Computed values

formula & system & method & remark & optical effective mass along a of the undoped host in the rigid-band approximation at the same electron concentration [m0] & optical mass for E ∥ b in the rigid-band model of the undoped crystal at matched electron density [m0] & Drude optical mass along a × b for the undoped host bands rigidly filled with the same number of conduction electrons [m0] \\
\hline
β-Ga2O3 (C2/m) with Ta on 2.5% of the Ga sites (9.5×10²⁰ cm⁻³) & periodic array of neutral dopants, site beside 6 O, at the undoped r2SCAN lattice, site symmetry m, no spin-orbit coupling & LAK on r²SCAN geometries & the same calculation in HSE06 missed its lab check & 0.436 & 0.425 & 0.419 \\